- amorphous SiO₂ bearing 1.4 free OH groups per nm², reaction Si* + 2 BBr3(g) → [2 B in Si's place, with 2 Br adsorbed]* + SiBr4(g) at a top Si atom (originally bonded to 4 O), A = 1.45 nm² per surface cell: r²SCAN+rVV10 (remark: not checked against measurements; a state may be metastable; another Si also takes a fifth neighbour, which the equation doesn't show; one patch of a glass that a learned potential made; the site is in a strained three-membered ring; the surface is metastable, as it has a lower form) conversion energy ΔE_conv -3.41 eV
- bare CaO(100), reaction Ca* + HfCl4(g) → [1 Hf in Ca's place, with 2 Cl adsorbed]* + CaCl2(g) at a top Ca atom (originally bonded to 5 O), 1.37 nm² cell: RPBE//r²SCAN+rVV10 (remark: not checked against measurements) conversion energy ΔE_conv -1.94 eV
- bare (110) surface of rutile SnO₂, reaction Sn* + SiBr4(g) → [1 Si in Sn's place]* + SnBr4(g) at a top Sn atom (originally bonded to 5 O), A = 1.29 nm² per surface cell: HSE06-D3(BJ)//r²SCAN+rVV10 (remark: not checked against measurements; sensitive to the slab's thickness) conversion energy ΔE_conv -1.22 eV
- bare (110) surface of rutile GeO₂, reaction Ge* + 2 BCl3(g) → [2 B in Ge's place, with 2 Cl adsorbed]* + GeCl4(g) at a top Ge atom (originally bonded to 5 O), A = 1.43 nm² per surface cell: r²SCAN+rVV10 (remark: not checked against measurements; sensitive to the slab's thickness) conversion energy ΔE_conv -2.78 eV